Compound; Space group; System; Method; Result
VCr; -; thin (010)-oriented layer, thickness ≈ 10 Å, indexed as {110} in the underlying cubic cell, W substituted for the outermost Cr; DFT (PBEsol); "average distance from each atom to its closest neighbor 2.464 Å; geometric thickness (center to center of the outermost atoms) 8.493 Å; substituent–host NN distance in the slab 2.464 Å"
LiNbO3-type MgTiO3; #161; (11-20) surface, 7.6 Å slab; HSE06 hybrid DFT; "average distance from each atom to its closest neighbor 1.864 Å; film thickness (nucleus to nucleus) 6.870 Å; minimum atomic pair distance r_min 1.704 Å"
Ca2PtAu; #123; (110) surface, 12.4 Å slab; r2SCAN meta-GGA; "average distance from each atom to its closest neighbor 2.962 Å; film thickness (nucleus to nucleus) 10.09 Å; minimum atomic pair distance r_min 2.855 Å"
HfTiNbSn; #99; (110) surface, 4.9 Å slab; r2SCAN meta-GGA; "average distance from each atom to its closest neighbor 2.765 Å; film thickness (nucleus to nucleus) 3.225 Å; minimum atomic pair distance r_min 2.620 Å"
MoCo8; #139; (001) surface, 5.2 Å slab; DFT (PBEsol); "average distance from each atom to its closest neighbor 2.423 Å; film thickness (nucleus to nucleus) 3.502 Å; minimum atomic pair distance r_min 2.395 Å"
BaNiGa2; #166; (10-10) surface, 6.0 Å slab; r2SCAN meta-GGA; "average distance from each atom to its closest neighbor 2.592 Å; film thickness (nucleus to nucleus) 4.959 Å; minimum atomic pair distance r_min 2.237 Å"
Ta7Ir6; #166; (10-11) surface, 8.9 Å slab; r2SCAN meta-GGA; "average distance from each atom to its closest neighbor 2.635 Å; film thickness (nucleus to nucleus) 8.245 Å; minimum atomic pair distance r_min 2.553 Å"
YCr6Ge6; #191; (10-11) surface, 3.9 Å slab; r2SCAN meta-GGA; "average distance from each atom to its closest neighbor 2.329 Å; film thickness (nucleus to nucleus) 4.753 Å; minimum atomic pair distance r_min 2.114 Å"
Ba2IrO6; #225; (110) surface, 11.4 Å slab; r2SCAN meta-GGA; "average distance from each atom to its closest neighbor 2.062 Å; film thickness (nucleus to nucleus) 11.11 Å; minimum atomic pair distance r_min 1.809 Å"
Ag5Se; #189; (10-10) surface, 8.7 Å slab; DFT (PBEsol); "average distance from each atom to its closest neighbor 2.668 Å; film thickness (nucleus to nucleus) 7.045 Å; minimum atomic pair distance r_min 2.504 Å"
Ti4C2PSe; #187; (11-20) surface, 4.8 Å slab; r2SCAN meta-GGA; "average distance from each atom to its closest neighbor 2.172 Å; film thickness (nucleus to nucleus) 4.316 Å; minimum atomic pair distance r_min 2.012 Å"
Ba2ScO4; #139; (100) surface, 10.3 Å slab; r2SCAN meta-GGA; "average distance from each atom to its closest neighbor 2.246 Å; film thickness (nucleus to nucleus) 8.463 Å; minimum atomic pair distance r_min 1.993 Å"
PtAg2Cu4; #160; (11-20) surface, 4.1 Å slab; r2SCAN meta-GGA; "average distance from each atom to its closest neighbor 2.512 Å; film thickness (nucleus to nucleus) 2.922 Å; minimum atomic pair distance r_min 2.323 Å"
NbCuSe2; #186; (11-20) surface, 7.0 Å slab; r2SCAN meta-GGA; "average distance from each atom to its closest neighbor 2.396 Å; film thickness (nucleus to nucleus) 6.099 Å; minimum atomic pair distance r_min 2.309 Å"
La6PSb5; #12; (010) surface, 20.3 Å slab; r2SCAN meta-GGA; "average distance from each atom to its closest neighbor 3.148 Å; film thickness (nucleus to nucleus) 18.47 Å; minimum atomic pair distance r_min 2.930 Å"
CaMg5La2; #139; (100) surface, 7.4 Å slab; r2SCAN meta-GGA; "average distance from each atom to its closest neighbor 3.217 Å; film thickness (nucleus to nucleus) 5.290 Å; minimum atomic pair distance r_min 3.103 Å"
GdScSi; I4/mmm; (100) surface, 4.2 Å film; DFT (PBEsol); "average distance from each atom to its closest neighbor 2.738 Å; film thickness (nucleus to nucleus) 2.981 Å; minimum atomic pair distance r_min 2.655 Å"
YSc2Pd4In; #166; (10-10) surface, 4.0 Å slab; r2SCAN meta-GGA; "average distance from each atom to its closest neighbor 2.655 Å; film thickness (nucleus to nucleus) 3.523 Å; minimum atomic pair distance r_min 2.470 Å"
TaNb2Mo3; #51; (001) surface, 9.6 Å slab; r2SCAN meta-GGA; "average distance from each atom to its closest neighbor 2.685 Å; film thickness (nucleus to nucleus) 7.915 Å; minimum atomic pair distance r_min 2.620 Å"
NbCoAs; #62; (010) surface, 5.6 Å slab; DFT (PBEsol); "average distance from each atom to its closest neighbor 2.373 Å; film thickness (nucleus to nucleus) 4.191 Å; minimum atomic pair distance r_min 2.242 Å"
TaMnGe; #189; (10-10) surface, 5.6 Å slab; DFT (PBEsol); "average distance from each atom to its closest neighbor 2.501 Å; film thickness (nucleus to nucleus) 4.105 Å; minimum atomic pair distance r_min 2.383 Å"
Pt4Cu; #87; (110) surface, 4.3 Å slab; r2SCAN meta-GGA; "average distance from each atom to its closest neighbor 2.571 Å; film thickness (nucleus to nucleus) 2.878 Å; minimum atomic pair distance r_min 2.546 Å"
Ti2VSi2Ge; #65; (010) surface, 8.6 Å slab; r2SCAN meta-GGA; "average distance from each atom to its closest neighbor 2.558 Å; film thickness (nucleus to nucleus) 6.836 Å; minimum atomic pair distance r_min 2.498 Å"
Cr2As; #129; (100) surface, 7.0 Å slab; DFT (PBEsol); "average distance from each atom to its closest neighbor 2.361 Å; film thickness (nucleus to nucleus) 5.785 Å; minimum atomic pair distance r_min 2.249 Å"